{"formula": "HfNiAl", "sg": "P-62m", "case": "-1.2% strain applied along the [1-100] axis", "xc": "r²SCAN", "volume [Å³ per atom]": 15.3}
{"formula": "PtPd3", "sg": "Cmmm", "xc": "GGA-PBEsol", "polycrystalline transverse sound velocity [km s⁻¹]": 2.080, "elastic Debye temperature θD [K]": 285.5}
{"formula": "UCuP2", "sg": "I4/mmm", "case": "(001)-plane biaxial strain: +3%", "xc": "HSE12s", "theoretical bandgap [eV]": 0.00}
{"formula": "Cs2SnClBr5", "sg": "I4mm", "xc": "LAK", "remark": "doubtful", "directional harmonic mean hole mass ⟨1/mh*⟩⁻¹ [mₑ]": 1.252}
{"formula": "In2Ga2AsSb3", "sg": "R-3m", "xc": "r²SCAN", "single-crystal elastic constant C44 [GPa]": 31.76, "νH": 0.314, "longitudinal wave speed cL in a polycrystal [km s⁻¹]": 3.747, "polycrystalline transverse sound velocity [km s⁻¹]": 1.953, "elastic Debye temperature θD [K]": 223.6}
{"formula": "C6F8O4", "sg": "P-1", "case": "-3% strain applied along the [100] axis", "xc": "PBEsol+D3(BJ)", "remark": "doubtful", "average electron effective mass [mₑ]": 5.00}
{"formula": "LaTaN2O", "sg": "Fmmm", "case": "-1.5% strain applied along the [100] axis", "xc": "HSE", "remark": "doubtful", "average electron effective mass [mₑ]": 0.29}
{"formula": "VSn", "sg": "P213", "case": "using the VGe cell parameters", "xc": "GGA-PBEsol", "bulk modulus B0 [GPa]": 326}
{"formula": "C8H26Al2N4", "sg": "P-1", "case": "external pressure of 1.5 GPa", "xc": "SevenNet-0+D3(BJ) (machine-learned potential)", "volume [Å³ per atom]": 7.6}
{"formula": "Rh5Pt", "sg": "Cmmm", "xc": "HSE", "average DOS within approximately ±0.2 eV of the Fermi level [states/eV per atom]": 0.947, "G_Hill [GPa]": 158.3, "VRH Young's modulus [GPa]": 401.8, "νH": 0.269, "longitudinal wave speed cL in a polycrystal [km s⁻¹]": 5.925, "polycrystalline transverse sound velocity [km s⁻¹]": 3.330}
{"formula": "V3Pd2Pt", "sg": "P4/mmm", "xc": "GGA-PBEsol", "remark": "without LO-TO splitting", "highest optical phonon frequency at Γ [1/cm]": 293}
{"formula": "FeV2TeO5", "sg": "Cm", "xc": "rVV10", "mean O-site bond distance (CN = 3) [Å]": 1.997}
{"formula": "MnAg2Sn", "sg": "Fm-3m", "case": "on the lattice of MnPd2Sn", "xc": "r²SCAN", "average DOS within approximately ±0.2 eV of the Fermi level [states/eV per atom]": 0.244, "Fermi-surface average of vF [10⁵ m/s]": 9.252, "near-EF spin polarization [%]": -26.07, "single-crystal elastic constant C11 [GPa]": 148.2, "single-crystal elastic constant C12 [GPa]": 165.3, "single-crystal elastic constant C44 [GPa]": 79.19}
{"formula": "Lu4Sb2BiAs", "sg": "R3m", "case": "20% unlike-species pairs, R3m ordering", "xc": "PET-OMAD-S (machine-learned potential)", "remark": "doubtful: it relaxed to a cell whose proportions differ from the given one's by over 8%", "volume [Å³ per atom]": 26.6}
{"formula": "Hf2CoNi3Si4", "sg": "Cm", "xc": "r²SCAN", "lattice parameter along the a axis [Å]": 10.31, "b-axis length [Å]": 3.711, "c-axis length [Å]": 7.424, "density [g/cm^3]": 8.829, "average distance from each atom to its closest neighbor [Å]": 2.358, "angle β between the conventional lattice vectors a and c [degrees]": 111.2}
{"formula": "Mg2ScO4", "sg": "I4/mmm", "xc": "optPBE-vdW", "volume [Å³ per atom]": 12.6}